[r2SCAN-D4//rev-vdW-DF2] solid Os(tfac)2(CO)2, hypothetical molecular solid isotypic with the ruthenium analogue, ordered approximant of a disordered crystal, P-1, Z(primitive) = 2 (remark: the same calculation in rev-vdW-DF2 missed its lab check on differences between like compounds): molar sublimation enthalpy Δ_subH_m(298 K) = 99.9 kJ/mol